DFT results

Te₅Se₃O₁₆ (Pm) / rVV10 (remark: doubtful: the cell and its end members may not have kept one structure) / excess enthalpy over a mechanical mixture of P42/mbc SeO₂ and P42/mbc TeO₂ -5.374 meV/atom